Q: What does LAK ΔSCF on r2SCAN geometries give for an O atom (neighbours In at 2.06 Å (which has 6 O), In at 2.13 Å (5 O), Zn at 2.14 Å (5 O), In at 2.37 Å (4 O); 3.51 Å from the defect) at an O vacancy holding one H (charge -1; as H on metal; the missing O was bonded to 2 In, 1 Ga and 1 Zn; nearest metals Ga at 1.6 Å, In at 2.1 Å, In at 2.2 Å, Zn at 2.9 Å and Zn at 3.0 Å) in a-InGaZnO (In:Ga:Zn = 3:2:1) (remark: not checked against measurements; a learned potential made the glass; it may ionize in a larger cell; metals trap two of the electrons, and in HSE06 such forms are almost never as stable as charge +1; without the cell's charged background, about 0.2 eV higher per unit of positive charge)?
A: The core-level O 1s binding-energy shift (relative to its element's mean in the defect-free film) is -0.82 eV.

Q: What does transition-state theory on PBEsol give for one Cr adatom at the A step of Pd(111), the step with a square microfacet (remark: the same calculation in r2SCAN+rVV10 missed its lab check on barriers; the prefactor is assumed, and may be tenfold off)?
A: The rate per path of descending the step by exchange (25 °C) is 5.1e+09 s⁻¹, the rate per path of descending the step by exchange (100 °C) is 1.7e+10 s⁻¹ and the rate per path of descending the step by exchange (250 °C) is 7e+10 s⁻¹.

Task: estimate the DFT-r2SCAN result for a Ga atom (bonded to 4 O; 3.41 Å from the defect) at an O vacancy (charge +2; the missing O was bonded to 2 Ga and 1 Zn; nearest metals Ga at 1.8 Å, Zn at 2.3 Å, Ga at 2.4 Å, Ga at 3.1 Å and Ga at 3.1 Å) in amorphous Ga-Zn oxide (Ga:Zn = 2:1) (remark: not checked against measurements; a learned potential made the glass; without the cell's charged background, about 0.2 eV higher per unit of positive charge; with the core hole its sign may differ).
Answer: initial-state Ga 1s binding-energy shift (relative to its element's mean in the defect-free film) 0.48 eV and initial-state Ga 1s binding-energy shift (relative to the same atom without the defect) 0.59 eV

Task: estimate the DFT-r2SCAN result for yttrium-site silicon neighboring yttrium-site zirconium (Si(Y)–Zr(Y)) in bixbyite Y₂O₃ (charge 0, on the Y site with 6 O at 2.25 to 2.33 Å) (remark: such values missed their lab check, which had only other elements).
Answer: initial-state Y 3d binding-energy shift from the perfect crystal (one atom 3.1 Å from the defect's centre) 0.31 eV, initial-state Y 3d binding-energy shift from the perfect crystal (one atom 4.0 Å from the defect's centre) 0.28 eV, initial-state Y 3d binding-energy shift from the perfect crystal (one atom 4.4 Å from the defect's centre) 0.00 eV, initial-state Y 3d binding-energy shift from the perfect crystal (one atom 4.5 Å from the defect's centre) 0.23 eV and initial-state Y 3d binding-energy shift from the perfect crystal (one atom 4.8 Å from the defect's centre) 0.08 eV

Task: estimate the r2SCAN on HSE06 geometries result for germanium-site tin neighboring a silicon vacancy (Sn(Ge)–V(Si)) in zincblende Si₀.₅Ge₀.₅ (an ordered alloy, charge -1, spin 1/2, about Cs symmetry, nucleus: Si with 4 Ge at 2.39 to 2.41 Å, 2.41 Å from the atom with the most spin, mean of 2 alike) (remark: sensitive to the k-mesh).
Answer: net spin on the atom (in its Voronoi cell) 0.032 electrons

Task: estimate the DFT-r2SCAN result for HfO₂ with the monoclinic P21/c structure and dual cation substitution by Al (6.25%) and W (3.12%) (stress-free, one quasi-random Hf29Al2WO64 cell) (remark: not checked against measurements).
Answer: energy relative to the polar Pca21 phase -57.1 meV per formula unit

Q: What does HISS give for hafnium-site titanium (Ti(Hf)) in ordered Hf₀.₅Zr₀.₅O₂ in #7 (net spin 0 μB at charge 0 and 1 μB at charge -1) (remark: the host also self-traps holes; such values missed their lab check)?
A: The emission width at 0 K (hole capture at charge -1) is 0.56 eV.

Task: estimate the r2SCAN+rVV10 result for an O atom (in HOZn; bonded to H and Zn; accepting an H bond from O) of the adsorbed product of the step O-ZnEt* + H2O → O-Zn(OH)* + C2H6 (earlier: ZnEt2 binds at O-H and loses Et as C2H6) on (111) facet of In₂O₃ in the bixbyite structure, hydroxylated to 3.4 bridging OH per nm² (coverage 0.56 per nm²) (remark: the product may have lower forms).
Answer: bond length O-H 0.96 Å, bond length O-Zn 1.82 Å, hydrogen-bond length from H to its acceptor (accepted from O) 1.90 Å and height above the adsorbate-free surface's top heavy atom 2.1 Å

Task: estimate the LAK ΔSCF on r2SCAN geometries result for an In atom (with a share of the trapped electrons; neighbours O at 2.22, 2.27, 2.29 and 2.58 Å; H at 2.02 Å; nearest metal Zn at 2.79 Å; 1.53 Å from the defect) at an O vacancy with one H 2.3 Å away (charge -1; as H on metal; the missing O was bonded to 1 In and 3 Zn; the metals nearest to the vacant site are In at 1.5 Å, Zn at 1.7 Å, Zn at 1.9 Å, Zn at 2.4 Å and Zn at 3.4 Å) in amorphous In-Zn-O with In:Zn = 1:1 (remark: not checked against measurements; a learned potential made the glass; it may ionize in a larger cell; metals trap two of the electrons, and in HSE06 such forms are almost never as stable as charge +1; without the cell's charged background, about 0.2 eV higher per unit of positive charge).
Answer: core-level In 3d binding-energy shift (relative to its element's mean in the defect-free film) -0.01 eV

Q: What does RPBE//rev-vdW-DF2 give for the elementary step NiCl₂* → NiCl* + Cl* on NiSi(111) (Ni/Si termination, N(CH₃)₂ precoverage 3.5 nm⁻²) (1.16 nm² cell) (remark: the layer rearranges into a higher form than its reference, and a lower one may exist; it may split as it lands)?
A: The activation barrier from the adsorbed reactant is 0.35 eV.

Task: estimate the r2SCAN+rVV10 result for initially bare Ag(111), after adsorbing 13.9 S per nm² (0.86 nm² cell) (remark: a rebuilt layer, which a real surface needn't reach; from a provisional projection).
Answer: mean ICOHP of the intact back bonds to Ag before the modification (surface Ag bonded to 2 S of the added atoms) -0.61 eV and mean ICOHP of the intact back bonds to Ag after the modification (surface Ag bonded to 2 S of the added atoms) -0.49 eV

Q: What does r2SCAN with half a core hole give for an O atom (neighbours Ga at 1.92 Å (which has 5 O), Ga at 1.94 Å (4 O), In at 2.06 Å (5 O)) in amorphous In-Ga oxide (In:Ga = 2:1) (defect-free, quenched sample 5, 1 eV broadening, energy scale calibrated to ZnO's measured peak) (remark: not checked against measurements; a learned potential made the glass)?
A: The peak cross-section of the O K-edge absorption (1st of 2 peaks) is 1.13 Mb and the peak cross-section of the O K-edge absorption (2nd of 2 peaks) is 1.03 Mb.

Task: estimate the DFT-HSE06 result for Si on Hf's site next to a vacancy of O in HfSiO4 in I41/amd (charge +1, spin 1/2, about Cs symmetry, nucleus: Si with 3 O at 1.62 to 1.63 Å, with the most spin) (remark: this charge is never the stable one).
Answer: net spin on the atom (in its Voronoi cell) 0.592 electrons, net s spin on the atom (in its PAW sphere) 0.079 electrons, net p spin on the atom (in its PAW sphere) 0.137 electrons and net d spin on the atom (in its PAW sphere) 0.023 electrons

Task: estimate the optB88-vdW on rev-vdW-DF2 geometries result for an ordered monolayer of the carboxylic acid C19H38O2 (R-COOH → RCOO* + H*, R = octadecyl, H* on a surface anion) on bare (001)-oriented monoclinic ZrO₂ surface (3.73 molecules per nm², 1 per cell) (remark: not checked against measurements; the surface may rebuild to a lower form; includes a rearrangement of the surface).
Answer: reaction energy per molecule (from the uncoated surface and the gas, negative if favourable) -4.43 eV

Task: estimate the BEEF-vdW on rev-vdW-DF2 geometries result for an ordered monolayer of the thiol C10H5F17S (R-SH → RS* + ½ H2, R = 1H,1H,2H,2H-perfluorodecyl) on bare NiAl(110) (3.46 molecules per nm², 2 per cell) (remark: not checked against measurements).
Answer: reaction energy per molecule (from the uncoated surface and the gas, negative if favourable) -1.62 eV and work function of the uncoated surface 4.91 eV

Task: estimate the ωB97M-V//ωB97X-D3(BJ) result for the gas-phase dissociative electron attachment e⁻ + SbMe2Ph → SbMePh + CH3⁻ (remark: not checked against measurements).
Answer: thermochemical threshold energy at 0 K 2.42 eV

Q: What does HSE06-D3(BJ)//r2SCAN+rVV10 give for the reaction O-Ni(iPr-amd)* + N2H4 → O-Ni(NHNH2)* + HiPr-amd (co-reactant's ligand exchange; following O-H* + Ni(iPr-amd)2 → O-Ni(iPr-amd)* + HiPr-amd; the grafted Ni is bonded to one O and one OH of the surface; iPr-amd = N,N'-diisopropylacetamidinato) on hydroxylated α-cristobalite SiO₂(101) with 4.9 single silanols per nm² (1.63 nm² cell) (remark: r2SCAN+rVV10 missed its lab check on barriers; a higher saddle may lie on the way; a spin crossing wasn't calculated; the path ends above the lowest product, and the step's own rise may be far lower; the reference surface isn't in its lowest form; the reference surface relaxed to a lower form; the surface rearranged as it relaxed)?
A: The overall barrier (largest rise from any state to a later one, desorption included) is 2.57 eV.

Task: estimate the DFT-r2SCAN result for interstitial gold (Auᵢ) in zincblende GaAs in #216 (charge +1).
Answer: distance from Au to Ga (the 3 nearest Ga) 2.55 Å, stretching force constant between Au and Ga (the 3 nearest Ga) 4.3 eV/Å², distance from Au to As (the 3 nearest As) 2.55 Å and stretching force constant between Au and As (the 3 nearest As) 5.1 eV/Å²

Q: What does DFT-r2SCAN give for oxygen-site sulfur neighboring oxygen-site sulfur (S(O)–S(O)) in monoclinic Ga₂O₃ (charge +2, on the O site with 3 Ga at 1.84 to 1.94 Å) (remark: such values missed their lab check, which had only other elements)?
A: The initial-state Ga 2p binding-energy shift from the perfect crystal (mean over 2 atoms 2.6 Å from the defect's centre) is 1.23 eV, the initial-state Ga 2p binding-energy shift from the perfect crystal (mean over 2 atoms 2.7 Å from the defect's centre) is 1.00 eV and the initial-state Ga 2p binding-energy shift from the perfect crystal (mean over 2 atoms 3.5 Å from the defect's centre) is 1.12 eV.

Task: estimate the r2SCAN on r2SCAN+rVV10 geometries result for a freestanding (0001)-oriented film of wurtzite ZnO (P63mc, 6 cation layers thick) (bare) (remark: not checked against measurements; the relaxation didn't fully converge; unsure, as the film's gap is nearly or fully closed in r2SCAN+rVV10; it may have no barrier to the lower form; only metastable).
Answer: vacuum level at the polarization's positive face minus that at its negative face -3.90 eV

Q: What does RPBE give for a 5-atom Fe cluster on TiN(111) terminated by a complete O layer at the positions of the next N layer (unreacted with the surface) (remark: the same calculation in r2SCAN+rVV10 missed its lab check; a larger cell may hold a lower, longer shape; an idealized termination)?
A: The energy of the heaped or upright form less the flat-lying form is -0.13 eV.

Q: What does DFT-r2SCAN give for Co substituting on the Si site at the (211) twin interface in C11b-type WSi₂ (one solute atom per 0.85 nm²) (remark: not checked against measurements; may not be fully relaxed)?
A: The Rice-Wang change in the work of separation per solute atom (negative if embrittling) (solute left where the cleavage finds it) is 2.45 eV, the change in the work of separation per area (solute left where the cleavage finds it) is 0.46 J/m² and the free-surface segregation energy from a substitutional site in bulk WSi2 (negative if bound) (solute left where the cleavage finds it) is 0.39 eV.

Task: estimate the RPBE on r2SCAN geometries result for Fe migration by the interstitial mechanism in Ta in Im-3m (remark: not checked against measurements; activation energies built on it missed their lab check).
Answer: migration barrier (in all three dimensions) 0.13 eV

Q: What does rev-vdW-DF2 give for Ni_Si at the coincidence-site interface between C54 TiSi₂(001) and bilayer graphene (one solute atom per 0.59 nm², matched at 1:4 surface cells, rotated by 0.1°, graphene strained by -2.8% and -3.4%, with a the shortest axis and c the longest) (remark: the same calculation in r2SCAN missed its lab check; an idealized interface, with no sites tried inside the graphene; the fracture surfaces are metastable)?
A: The Rice-Wang change in the work of separation per solute atom (negative if embrittling) (solute on the TiSi2 fracture surface) is 0.11 eV.

Task: estimate the rev-vdW-DF2//r2SCAN+rVV10 result for the reaction AsH3(g) + Cl* → AsH2* + HCl(g) (exchange with a surface group; the molecule's H atom bonds to the surface group's Cl atom, and the rest of the molecule stays on the surface) at a surface Ga atom on (110) face of GaP, otherwise bare (a neighbouring P bears H, 1.25 nm² cell) (remark: not checked against measurements).
Answer: adsorption energy before reaction (negative if bound) -0.81 eV, reaction energy (from the separated reactants to the separated products) 0.79 eV, reaction energy (from the separated reactants to the adsorbed products, before desorption) 0.40 eV and desorption energy of the gaseous product 0.38 eV

Q: What does harmonic transition-state theory on optB88-vdW//rev-vdW-DF2 give for the reaction HCOOH* → HCOO* + H* on Ru(0001) precovered with 1.3 chd per nm² (1.59 nm² cell, chd: 1,3-cyclohexadiene) (remark: the same calculation in rev-vdW-DF2 missed its lab check on clean surfaces' barriers; the search may have missed a lower arrangement of the layer)?
A: The log10 of the forward rate constant in s⁻¹ (200 °C) is 12.7, the log10 of the forward rate constant in s⁻¹ (300 °C) is 12.8, the log10 of the forward rate constant in s⁻¹ (400 °C) is 12.8 and the log10 of the backward rate constant in s⁻¹ (300 °C, per site at unit coverages) is 2.7.

Q: What does DD-r2SCAN give for As on Al's site in alpha-Al2O3 in R-3c (net spin 0 μB at charge +2 and 1 μB at charge +1) (remark: one charge is never the lowest (negative U); such values missed their lab check)?
A: The emission width at 0 K (electron capture at charge +2) is 1.00 eV and the emission width at 0 K (hole capture at charge +1) is 0.90 eV.

Task: estimate the DFT-HSE06 result for an N vacancy decorated with 2 F atoms in the interfacial region of Si₃N₄ on the polar faces of GaN (1.2 Å into the amorphous Si3N4 from interface 1, the Ga face, (0001), of GaN against Si3N4) (remark: one site in one model; shallow levels aren't counted).
Answer: stable charge across the gap of GaN 1 e

Q: What does DFT-HSE06 give for magnesium-site platinum (Pt(Mg)) in rocksalt MgO (net spin 0 μB at charge +2 and 1 μB at charge +1)?
A: The mass-weighted displacement ΔQ between the charge states (+2/+1) is 1.64 amu^½ Å and the largest displacement of an atom between the charge states (+2/+1) is 0.24 Å.

Q: What does DFT-r2SCAN give for Ga on Ge's site next to a vacancy of O in rutile GeO2 in P42/mnm (charge -1) (remark: such values missed their lab check)?
A: The initial-state O 1s binding-energy shift from the perfect crystal (mean over 4 atoms 2.1 Å from the defect's centre) is -0.56 eV, the initial-state Ge 2p binding-energy shift from the perfect crystal (mean over 2 atoms 2.5 Å from the defect's centre) is -0.49 eV, the initial-state O 1s binding-energy shift from the perfect crystal (one atom 2.9 Å from the defect's centre) is -0.50 eV, the initial-state Ge 2p binding-energy shift from the perfect crystal (mean over 2 atoms 3.0 Å from the defect's centre) is -0.40 eV, the initial-state O 1s binding-energy shift from the perfect crystal (one atom 3.0 Å from the defect's centre) is -0.37 eV and the initial-state O 1s binding-energy shift from the perfect crystal (mean over 4 atoms 3.3 Å from the defect's centre) is -0.26 eV.

Task: estimate the LC-ωPBE-D3(BJ)/SMD//B3LYP-D4 result for H₃PO₄ + GeF₃(NH₂) → NH₃ + P(O)(OH)₂(OGeF₃) (in water) (undissociated molecules at 1 mol/L in pure water, no explicit solvent) (remark: checked against only a few measurements).
Answer: Gibbs energy of reaction at 25 °C 25.0 kJ/mol

Q: What does optB88-vdW//rev-vdW-DF2 give for atomic H adsorbed on Al/Co-terminated CoAl(110) precovered with 13.2 Al per nm² (0.91 nm² cell) (remark: the same calculation in rev-vdW-DF2 missed its lab check on clean surfaces; the surface itself rearranges)?
A: The formation energy (against H2(g)) is -0.42 eV and the change in adsorption energy from the clean surface (positive if weaker) is 0.26 eV.